Compound	Symmetry	Case	Method	Cell volume per atom [A^3/atom]
CsNaPb2Br6	P4/mmm	at 1 GPa	PBE	41.1
Mg2PdAg	P4/mmm	+2.4% biaxial strain in the (110) plane	PET-OMat-S (machine-learned potential)	17.9